Simulation summary

RuIr3 (Pm-3m), (111) surface, 6.6 Å film by DFT-r2SCAN -> mean nearest-neighbor separation 2.645 Å, z_max − z_min of the slab's atomic positions 4.311 Å, minimum nearest-neighbour distance 2.638 Å
Ti3MoCo2, (101)-cut slab, approx. thickness: 9 Å, orientation: {310} (parent cubic basis), substitution: Ir for outermost Co by DFT-PBEsol -> mean nearest-neighbor separation 2.514 Å, height difference Δz between the highest and lowest atoms 7.369 Å, substituent–host NN distance in the slab 2.473 Å
VFe4AlSi2 (R-3m), (11-20) surface, 5.9 Å film by DFT-r2SCAN -> mean nearest-neighbor separation 2.359 Å, z_max − z_min of the slab's atomic positions 4.199 Å, minimum nearest-neighbour distance 2.329 Å
Ba2MgS2I2 (I4/mmm, no. 139), (100) surface, 12.4 Å thick layer by DFT-HSE06 -> mean nearest-neighbor separation 2.902 Å, z_max − z_min of the slab's atomic positions 10.27 Å, minimum nearest-neighbour distance 2.425 Å
Pd3Ag (P6_3/mmc, no. 194), (0001) surface, 6.9 Å thick layer by DFT-r2SCAN -> mean nearest-neighbor separation 2.778 Å, z_max − z_min of the slab's atomic positions 4.787 Å, minimum nearest-neighbour distance 2.777 Å
NiAu5 (C2/m, no. 12), (100) surface, 4.4 Å thick layer by DFT-r2SCAN (remark: doubtful: the cell's symmetry or starting geometry may have kept it from a lower structure) -> mean nearest-neighbor separation 2.671 Å, z_max − z_min of the slab's atomic positions 2.845 Å, minimum nearest-neighbour distance 2.617 Å
PdAu3Sn6 (P2_1/c, no. 14), (001) surface, 4.8 Å thick layer by DFT-PBEsol -> mean nearest-neighbor separation 2.745 Å, z_max − z_min of the slab's atomic positions 3.261 Å, minimum nearest-neighbour distance 2.717 Å
HfAsP (P4/nmm, no. 129), (100) surface, 7.2 Å thick layer by DFT-r2SCAN -> mean nearest-neighbor separation 2.623 Å, z_max − z_min of the slab's atomic positions 5.642 Å, minimum nearest-neighbour distance 2.431 Å
Hf2VC3 (I4/mmm), (110) surface, 4.5 Å film by DFT-r2SCAN -> mean nearest-neighbor separation 2.093 Å, z_max − z_min of the slab's atomic positions 2.244 Å, minimum nearest-neighbour distance 1.925 Å
Zr4SnPN2 (P-6m2, no. 187), (11-20) surface, 6.7 Å thick layer by DFT-r2SCAN -> mean nearest-neighbor separation 2.328 Å, z_max − z_min of the slab's atomic positions 5.520 Å, minimum nearest-neighbour distance 2.117 Å
BSe (boron monoselenide) (P-3m1, no. 164), freestanding sheet, 2 layers thick by HSE06+D3 -> mean nearest-neighbor separation 1.882 Å
Li2HfBr6 (P-31m, no. 162), freestanding sheet, 1 monolayer by HSE06+D3 -> mean nearest-neighbor separation 2.634 Å, height difference Δz between the highest and lowest atoms 3.010 Å, unit-cell edge length a 6.681 Å
Ba5Mg (C2/m), (100) surface, 13.6 Å film by DFT-r2SCAN -> mean nearest-neighbor separation 3.837 Å, z_max − z_min of the slab's atomic positions 11.45 Å, minimum nearest-neighbour distance 3.681 Å
CsCdAs, (100)-cut slab, ~9 Å thick, indexed on the ordered crystal's axes, outermost As replaced by Sb by DFT-PBEsol -> mean nearest-neighbor separation 3.037 Å, height difference Δz between the highest and lowest atoms 7.633 Å, substituent–host NN distance in the slab 2.740 Å
ScZrRuIr (F-43m, no. 216), (110) surface, 11.4 Å thick layer by DFT-r2SCAN -> mean nearest-neighbor separation 2.737 Å, z_max − z_min of the slab's atomic positions 9.407 Å, minimum nearest-neighbour distance 2.637 Å
RhPtNiAl3 (P4mm), (110) surface, 8.3 Å film by DFT-r2SCAN -> mean nearest-neighbor separation 2.494 Å, z_max − z_min of the slab's atomic positions 6.494 Å, minimum nearest-neighbour distance 2.367 Å
MgPtPd4 (Cmmm), (100) surface, 3.9 Å film by DFT-r2SCAN -> mean nearest-neighbor separation 2.677 Å, z_max − z_min of the slab's atomic positions 2.536 Å, minimum nearest-neighbour distance 2.664 Å
V2ZnN (P63/mmc), (10-10) surface, 12.4 Å film by DFT-r2SCAN -> mean nearest-neighbor separation 2.111 Å, z_max − z_min of the slab's atomic positions 10.98 Å, minimum nearest-neighbour distance 1.926 Å
RhCu2Al3 (P-3m1, no. 164), (11-20) surface, 6.3 Å thick layer by DFT-r2SCAN -> mean nearest-neighbor separation 2.530 Å, z_max − z_min of the slab's atomic positions 4.295 Å, minimum nearest-neighbour distance 2.479 Å
Cr2SbTe6 (P-31m, no. 162), (11-20) surface, 14.0 Å thick layer by DFT-PBEsol (remark: not the ground state) -> mean nearest-neighbor separation 2.638 Å, z_max − z_min of the slab's atomic positions 12.83 Å, minimum nearest-neighbour distance 2.516 Å
Hf2Sb (I4/mmm, no. 139), (001) surface, 9.4 Å thick layer by DFT-r2SCAN -> mean nearest-neighbor separation 2.988 Å, z_max − z_min of the slab's atomic positions 7.671 Å, minimum nearest-neighbour distance 2.980 Å
WRuGe2 (Fm-3m, no. 225), (110) surface, 8.6 Å thick layer by DFT-r2SCAN -> mean nearest-neighbor separation 2.551 Å, z_max − z_min of the slab's atomic positions 6.875 Å, minimum nearest-neighbour distance 2.502 Å
TiPtAu, (001)-cut slab, ~8 Å thick, indexed on the ordered crystal's axes, outermost Au replaced by Zn by DFT-PBEsol -> mean nearest-neighbor separation 2.635 Å, height difference Δz between the highest and lowest atoms 6.885 Å, substituent–host NN distance in the slab 2.633 Å
Mg2NiO3 (P-3m1), (11-20) surface, 4.5 Å film by DFT-HSE06 (remark: doubtful: the run may have ended in a false, metastable or unconverged electronic or spin state) -> mean nearest-neighbor separation 1.985 Å, minimum nearest-neighbour distance 1.910 Å
HfPd2Au (P4/mmm, no. 123), (110) surface, 7.3 Å thick layer by DFT-r2SCAN -> mean nearest-neighbor separation 2.748 Å, z_max − z_min of the slab's atomic positions 5.069 Å, minimum nearest-neighbour distance 2.718 Å
Mg2ScCu (I4/mmm, no. 139), (100) surface, 6.7 Å thick layer by DFT-r2SCAN -> mean nearest-neighbor separation 2.769 Å, z_max − z_min of the slab's atomic positions 4.509 Å, minimum nearest-neighbour distance 2.595 Å
Sc4IrCo2 (R-3m), (10-11) surface, 11.2 Å film by DFT-r2SCAN -> mean nearest-neighbor separation 2.572 Å, z_max − z_min of the slab's atomic positions 10.39 Å, minimum nearest-neighbour distance 2.388 Å
Ti8Al (I4/mmm, no. 139), (001) surface, 5.9 Å thick layer by DFT-r2SCAN -> mean nearest-neighbor separation 2.739 Å, z_max − z_min of the slab's atomic positions 3.764 Å, minimum nearest-neighbour distance 2.721 Å
MoPt2-type WPt2, (010) surface, 9.9 Å thick layer by DFT-r2SCAN -> mean nearest-neighbor separation 2.703 Å, z_max − z_min of the slab's atomic positions 7.880 Å, minimum nearest-neighbour distance 2.668 Å
Pd4In3Al (P4/mmm), (110) surface, 4.4 Å film by DFT-r2SCAN -> mean nearest-neighbor separation 2.700 Å, z_max − z_min of the slab's atomic positions 2.553 Å, minimum nearest-neighbour distance 2.538 Å
HfNb3CN2 (Imm2, no. 44), (100) surface, 11.0 Å thick layer by DFT-r2SCAN -> mean nearest-neighbor separation 2.139 Å, z_max − z_min of the slab's atomic positions 9.166 Å, minimum nearest-neighbour distance 2.068 Å
BiSb2GaSe6 (Cm), sheet, 2 layers by rVV10 -> mean nearest-neighbor separation 2.682 Å, height difference Δz between the highest and lowest atoms 17.18 Å, average layer-to-layer distance 9.850 Å